{"compound": "Al2AsSb", "space_group": "Pmc21", "system": "(010) surface, 14.4 Å film", "method": "r2SCAN", "surface energy [J/m2]": 0.6}
{"compound": "Hf3Ti3Ge2Si", "space_group": "P-62m, hexagonal", "system": "(10-10)-oriented surface, t_film = 18.1 Å", "method": "HSE06", "remark": "doubtful: it includes the strain energy of another functional's geometry", "surface energy [J/m2]": 2.4}